Simulation summary

TiTaSe₄ (C2/m, No. 12) by vdW-DF-C09 => calculated band gap 0.00 eV
CaMg₂Hg₃O₆ (C2/m, No. 12) by DD-RSH-CAM+SOC => calculated band gap 4.49 eV